First-principles data

Compound, Case, Functional, Remark, Result
monoclinic HfO2, "S_O–Si_Hf center, charge -1, spin 1/2, on the O site with 4 Hf at a mean 2.20 Å, about C1 symmetry, nucleus: Hf with 6 O at 2.03 to 2.21 Å and 1 S at 2.50 Å, 4.33 Å from the atom with the most spin", HSE, this charge is never the stable one; the isotropic part lacks core polarization, ¹⁷⁷Hf Fermi contact hyperfine interaction 43.8 MHz; axial part (A∥ − A_iso)/2 of the ¹⁷⁷Hf hyperfine tensor 4.68 MHz
(101) α-cristobalite SiO2 with an OCH3 density of 4.9 nm⁻², "recoil ejection of O from the surface, O atom 3.31 Å below the topmost atom, with 2 O-Si bonds to the surface, recoil along the outward surface normal, 1.63 nm² cell, 0 K", r2SCAN molecular dynamics, not checked against measurements, "outward kinetic energy of escaped oxygen (estimated, 12.02 eV recoil) 0.23 eV; outward kinetic energy of escaped oxygen (estimated, 13.62 eV recoil) 2.40 eV"